Simulation summary

diffusion of the Ti vacancy along the Σ5 (001) twist grain boundary in rock-salt TiN
functional: r²SCAN
remark: not checked against measurements
migration barrier (along [310]): 1.94 eV
migration barrier (along [-130]): 1.94 eV
migration barrier in the easiest direction minus the bulk's: -1.93 eV
migration barrier in the easiest direction minus the bulk's, plus the segregation energy: -2.85 eV

diffusion of the interstitial N in bulk NiSi2
functional: PBEsol
remark: the same calculation in r2SCAN missed its lab check
migration barrier: 0.35 eV

vacancy-mediated diffusion of substitutional Zn paired with a vacancy on the Ru sublattice along the Σ3 (112)[1-10] symmetric tilt boundary of CsCl-type RuAl
functional: RPBE
remark: not checked against measurements
migration barrier (along [1-10]): 2.28 eV

ZrB2 (P6/mmm), Ga migration by the interstitial mechanism
functional: RPBE on r2SCAN geometries
remark: not checked against measurements; a lower path may be missing
migration barrier (in all three dimensions): 4.57 eV